With DFT-r2SCAN, we obtain for Cd_In in monoclinic Ti₄InN in P2₁/m (1 of 4 replaced) an a-axis lattice constant of 4.386 Å, a b-axis lattice constant of 5.846 Å, a length of lattice vector c of 7.415 Å, an avg. dopant–NN distance (13 neighbors) of 3.006 Å and a volume change per atom of -0.247 %.
Calculations on monoclinic GeSeTe in P2₁/m with r2SCAN+rVV10 yield an a-axis lattice constant of 6.126 Å, a b-axis lattice constant of 3.897 Å, a length of lattice vector c of 6.971 Å, a D_calc of 5.745 g/cm³, a nearest-neighbor distance averaged over all atoms of 2.642 Å and a lattice angle β of the conventional cell of 104.1 degrees. Measurements on GeSeTe (α) find a density of 5.6 g/cm³.